crystal	symmetry	theory	result
clinohedrite (CaZnSiO4·H2O)	-	r²SCAN	electron occupation of the 2p subshell per oxygen atom 5.2; DOS-weighted average of E − E_VBM over occupied O 2p states -2.52 eV
monoclinic C10H8Br2CuN2	C2/c, No. 15	r2SCAN+rVV10	electron occupation of the 2p subshell per carbon atom 2.6; DOS-weighted average of E − E_VBM over occupied C 2p states -5.39 eV; electron occupation of the 4p subshell per bromine atom 5.6; DOS-weighted average of E − E_VBM over occupied Br 4p states -1.51 eV
monoclinic La2SiO5	C2/c, No. 15	r²SCAN	electron occupation of the 5d subshell per lanthanum atom 1.1; DOS-weighted average of E − E_VBM over occupied La 5d states -2.13 eV; electron occupation of the 4f subshell per lanthanum atom 0.2; DOS-weighted average of E − E_VBM over occupied La 4f states -1.21 eV; electron occupation of the 3p subshell per silicon atom 0.9; DOS-weighted average of E − E_VBM over occupied Si 3p states -3.55 eV
LaTiN2	Pmmn	r²SCAN	electron occupation of the 5d subshell per lanthanum atom 1.6; barycentre of the filled part of the La 5d band referenced to the Fermi energy -3.09 eV; electron occupation of the 4f subshell per lanthanum atom 0.2; barycentre of the filled part of the La 4f band referenced to the Fermi energy -2.72 eV; electron occupation of the 3d subshell per titanium atom 2.3; barycentre of the filled part of the Ti 3d band referenced to the Fermi energy -3.90 eV